Simulation summary

Al15Mg2La2 (space group R-3m), (01-12) facet by r2SCAN -> surface energy γ 0.85 J/m²
cobalt digermanide (space group Cmce), (311) facet, ISPIN = 1 by PBEsol -> surface energy γ 1.36 J/m²
Mg2InTaO6 (space group R3), (10-17) surface by r2SCAN -> surface energy γ 1.45 J/m²
Sr2K2Si2O7 (space group P-31m), (10-10) facet by r2SCAN -> surface energy γ 0.76 J/m²
monoclinic ErLiO2, (10-1) facet by r2SCAN -> surface energy γ 0.89 J/m²
Ga5CoSc3 (space group Amm2), (102) facet by r2SCAN -> surface energy γ 1.36 J/m²
Ta3PrO9 (space group P21/m), (10-2) facet by r2SCAN -> surface energy γ 0.89 J/m²
Co2ThGe2 (space group I4/mmm), (116) facet by r2SCAN -> surface energy γ 1.46 J/m²